Computed values

r2SCAN run on orthorhombic AlCu₂Co₂Ir in No. 44 finished: near-Fermi-level density of states (DOS, window half-width ≈ 0.2 eV) = 0.733 states/eV per atom, spin polarisation near the Fermi level = -50.23 %, maximum spin magnetic moment on a single atom = 1.820 Bohr magnetons
r2SCAN run on tetragonal In₅NiYb in No. 123 finished: near-Fermi-level density of states (DOS, window half-width ≈ 0.2 eV) = 0.344 states/eV per atom
vdW-DF2 run on cubic Cu₇V in No. 225 finished: near-Fermi-level density of states (DOS, window half-width ≈ 0.2 eV) = 0.539 states/eV per atom, spin polarisation near the Fermi level = 12.02 %, maximum spin magnetic moment on a single atom = 2.340 Bohr magnetons
LDA run on monoclinic Al₅Rh₂Ti in No. 8, -0.8% uniaxial strain along [001] finished: near-Fermi-level density of states (DOS, window half-width ≈ 0.2 eV) = 0.529 states/eV per atom
revTPSS run on monoclinic Ga₂PtPd₂ in No. 5 finished: near-Fermi-level density of states (DOS, window half-width ≈ 0.2 eV) = 0.198 states/eV per atom
r2SCAN run on Ba2TaO4 in I4/mmm, -1.6% uniaxial strain along [001] finished: near-Fermi-level density of states (DOS, window half-width ≈ 0.2 eV) = 0.289 states/eV per atom, energy relative to the unstrained structure = 2.457 meV/atom, uniaxial stress (+ tensile, − compressive) = -3.167 GPa
LDA run on tetragonal SiGe in No. 119 finished: near-Fermi-level density of states (DOS, window half-width ≈ 0.2 eV) = 0.350 states/eV per atom, Fermi velocity averaged over the Fermi surface = 13.25 10⁵ m/s
rVV10 run on rhombohedral Cu₂Se₃ in No. 166, on the lattice of Cu2Te3 finished: near-Fermi-level density of states (DOS, window half-width ≈ 0.2 eV) = 0.675 states/eV per atom
PBEsol run on Ta7Mo in R-3m, +3.6% uniaxial strain along [1-100] finished: near-Fermi-level density of states (DOS, window half-width ≈ 0.2 eV) = 1.196 states/eV per atom, energy relative to the unstrained structure = 12.47 meV/atom, uniaxial stress (+ tensile, − compressive) = 6.388 GPa
r2SCAN run on cubic Co₇Mn in No. 225, +0.5% biaxial strain in the (110) plane finished: near-Fermi-level density of states (DOS, window half-width ≈ 0.2 eV) = 0.587 states/eV per atom, spin polarisation near the Fermi level = -53.49 %, maximum spin magnetic moment on a single atom = 3.245 Bohr magnetons
HSE06 run on tetragonal W₂Zr₃ in No. 139, +1.6% uniaxial strain along [001] finished: near-Fermi-level density of states (DOS, window half-width ≈ 0.2 eV) = 0.858 states/eV per atom, energy relative to the unstrained structure = 1.032 meV/atom, uniaxial stress (+ tensile, − compressive) = 1.277 GPa
r2SCAN+SOC run on MnNi6Ga in P4/mmm, -2.4% uniaxial strain along [001] finished: near-Fermi-level density of states (DOS, window half-width ≈ 0.2 eV) = 0.564 states/eV per atom, maximum spin magnetic moment on a single atom = 3.519 Bohr magnetons, maximum absolute site-resolved orbital moment m_orb = 0.031 Bohr magnetons
SCAN run on tetragonal Sn₂IrRhBa in No. 119, +1.2% biaxial strain in the (100) plane finished: near-Fermi-level density of states (DOS, window half-width ≈ 0.2 eV) = 0.348 states/eV per atom
r2SCAN run on ZrPt4Au4 in I4/mmm, +0.75% shear strain between [100] and [001] finished: near-Fermi-level density of states (DOS, window half-width ≈ 0.2 eV) = 0.246 states/eV per atom, energy relative to the unstrained structure = 0.185 meV/atom, shear stress = 0.484 GPa
MS2 run on beta1-trinickel silicide, +2% biaxial strain in the (110) plane finished: near-Fermi-level density of states (DOS, window half-width ≈ 0.2 eV) = 0.573 states/eV per atom, Fermi velocity averaged over the Fermi surface = 1.659 10⁵ m/s, energy relative to the unstrained structure = 11.98 meV/atom, average in-plane stress (tensile positive) = 8.989 GPa
r2SCAN+D3(BJ) run on monoclinic VCu₂Te₃Se in No. 8 finished: near-Fermi-level density of states (DOS, window half-width ≈ 0.2 eV) = 0.605 states/eV per atom
r2SCAN run on ScZr2Au3Al3 in Amm2, -1% biaxial strain in the (001) plane finished: near-Fermi-level density of states (DOS, window half-width ≈ 0.2 eV) = 0.353 states/eV per atom, energy relative to the unstrained structure = 2.558 meV/atom, average in-plane stress (tensile positive) = -2.318 GPa
r2SCAN run on Hf4MoIr3 in I4/mmm finished: near-Fermi-level density of states (DOS, window half-width ≈ 0.2 eV) = 0.336 states/eV per atom
HLE17 run on tetragonal In₅AuSc in No. 123, -3% uniaxial strain along [001] finished: near-Fermi-level density of states (DOS, window half-width ≈ 0.2 eV) = 0.486 states/eV per atom
r2SCAN run on orthorhombic Co₂Ir₃ in No. 65 finished: near-Fermi-level density of states (DOS, window half-width ≈ 0.2 eV) = 0.907 states/eV per atom, spin polarisation near the Fermi level = -11.13 %, maximum spin magnetic moment on a single atom = 2.053 Bohr magnetons
MGGAC run on HfZrIr2Co2Cd2 in P-4m2, on the lattice of HfZrIr2Co2In2 finished: near-Fermi-level density of states (DOS, window half-width ≈ 0.2 eV) = 0.244 states/eV per atom
vdW-DF run on hexagonal RuCoTa in No. 194 finished: near-Fermi-level density of states (DOS, window half-width ≈ 0.2 eV) = 0.692 states/eV per atom
PBEsol run on Sc4SnSe3 in Cmmm, -2.25% biaxial strain in the (010) plane finished: near-Fermi-level density of states (DOS, window half-width ≈ 0.2 eV) = 0.456 states/eV per atom, energy relative to the unstrained structure = 15.28 meV/atom, average in-plane stress (tensile positive) = -5.540 GPa
PBEsol+SOC run on tetragonal Ni₂FeV in No. 123 (remark: doubtful) finished: near-Fermi-level density of states (DOS, window half-width ≈ 0.2 eV) = 0.802 states/eV per atom, maximum spin magnetic moment on a single atom = 1.460 Bohr magnetons, maximum absolute site-resolved orbital moment m_orb = 0.046 Bohr magnetons